Calculated properties

compound, symmetry, functional, remark, result
NpZr2F11, Ibam, r2SCAN+U, -, average Bader charge of Np 2.46 e; average Bader charge of Zr 2.92 e; average Bader charge of F -0.75 e
Pt3Nb, "Pmmn, No. 59", r2SCAN, "metallic, and in good metals electrons carry most of the heat", B/G 3.00; longitudinal acoustic velocity 4.67 km/s; transverse elastic wave velocity vt 2.24 km/s; mean sound speed 2.52 km/s; Debye temperature TD 300 K; minimal lattice thermal conductivity (k_min) 0.81 W m-1 K-1